r2SCAN gives Fe3CoGa (R-3m) a mass density of 8.32 g/cc, a ΔE vs. competing phases of 38 meV/atom, an energy of cohesion of 4.45 eV/atom and a N(E_F) of 0.58 per eV per atom.
r²SCAN+rVV10 predicts that CsDyO2 (P63/mmc) has a mass density of 7.47 g/cc and a ΔE vs. competing phases of -54 meV/atom.
r2SCAN predicts that K3NS2O6·H2O (#2) has a mass density of 2.46 g/cc, a ΔE vs. competing phases of 92 meV/atom and an energy of cohesion of 4.08 eV/atom.
r²SCAN+rVV10 gives Sb4Te3Se3 (#160) a mass density of 6.12 g/cc and an energy of cohesion of 2.89 eV/atom.
r²SCAN+rVV10 predicts that BaSnS2 (#14) has a mass density of 4.62 g/cc, a ΔE vs. competing phases of -15 meV/atom and an energy of cohesion of 4.49 eV/atom. Experiment gives it a density of 4.65 g/cm³ (monoclinic, calculated from X-ray cell).
r2SCAN predicts that BaTe2 (I4/mcm) has a mass density of 5.49 g/cc, a ΔE vs. competing phases of -12 meV/atom and an energy of cohesion of 3.62 eV/atom.
r2SCAN gives CrMn2B4 (#71) a mass density of 6.01 g/cc, a ΔE vs. competing phases of 2 meV/atom, an energy of cohesion of 5.38 eV/atom and a N(E_F) of 0.37 per eV per atom.
r2SCAN gives NdTiGe (#129) a mass density of 6.46 g/cc, a ΔE vs. competing phases of 8 meV/atom and a N(E_F) of 0.73 per eV per atom.
r2SCAN gives CaAuBi (P63mc) a mass density of 9.43 g/cc, a ΔE vs. competing phases of 48 meV/atom, an energy of cohesion of 3.35 eV/atom and a N(E_F) of 0.05 per eV per atom.
r²SCAN+U+rVV10 predicts that Cu6CrO8 (Fm-3m) has a mass density of 5.11 g/cc and a ΔE vs. competing phases of 138 meV/atom.
r2SCAN gives ZrWMo (#74) a mass density of 11.17 g/cc, a ΔE vs. competing phases of 4 meV/atom, an energy of cohesion of 6.56 eV/atom and a N(E_F) of 0.46 per eV per atom.
r2SCAN predicts that V4GaC2 (#194) has a mass density of 6.24 g/cc, a ΔE vs. competing phases of -1 meV/atom, an energy of cohesion of 5.83 eV/atom and a N(E_F) of 0.46 per eV per atom.
r2SCAN gives La4Al3O10 (#139) a mass density of 6.68 g/cc, a ΔE vs. competing phases of 45 meV/atom, an energy of cohesion of 6.75 eV/atom and a N(E_F) of 0.14 per eV per atom.
r2SCAN predicts that aluminum selenide (Al2Se3) (#9) has a mass density of 3.81 g/cc, a ΔE vs. competing phases of -44 meV/atom and an energy of cohesion of 3.96 eV/atom. As measured, it has a density of 3.91 g/cm³ (monoclinic). As measured, Al2Se3 (phase not stated) has a cohesive energy of 3.93 eV per atom (heats of formation).
r2SCAN gives Ca2H3Cl (#164) a mass density of 2.35 g/cc, a ΔE vs. competing phases of 19 meV/atom and an energy of cohesion of 3.27 eV/atom.
r²SCAN+rVV10 gives Ag2ZrTeO6 (#148) a mass density of 7.23 g/cc, a ΔE vs. competing phases of -7 meV/atom and an energy of cohesion of 4.85 eV/atom.
r²SCAN+U gives Ca3Co2O7 (#36) a mass density of 4.46 g/cc and a ΔE vs. competing phases of 83 meV/atom.
r2SCAN predicts that Cu2As2O7 (C2/c) has a mass density of 4.67 g/cc, a ΔE vs. competing phases of 2 meV/atom and an energy of cohesion of 4.15 eV/atom. As measured, Cu2As2O7 (monoclinic) has a density of 4.67 g/cm³.
r2SCAN gives Sn3Se3S (#11) a mass density of 5.44 g/cc, a ΔE vs. competing phases of 34 meV/atom and an energy of cohesion of 3.33 eV/atom.
r2SCAN predicts that Np2O2S (#164) has a mass density of 9.79 g/cc, a ΔE vs. competing phases of -111 meV/atom and an energy of cohesion of 6.62 eV/atom.
r2SCAN predicts that CdIn4Sb4S (#160) has a mass density of 5.42 g/cc, a ΔE vs. competing phases of 37 meV/atom and an energy of cohesion of 2.70 eV/atom.
r2SCAN predicts that HfNiGa (#189) has a mass density of 11.26 g/cc, a ΔE vs. competing phases of -65 meV/atom, an energy of cohesion of 5.31 eV/atom and a N(E_F) of 0.25 per eV per atom.
r2SCAN gives LaScGe (#139) (treated as non-magnetic) a mass density of 5.48 g/cc, an energy of cohesion of 4.75 eV/atom and a N(E_F) of 1.23 per eV per atom.
r2SCAN gives Sc2Mn3Al (#5) a mass density of 4.42 g/cc, a ΔE vs. competing phases of 11 meV/atom, an energy of cohesion of 3.82 eV/atom and a N(E_F) of 0.97 per eV per atom.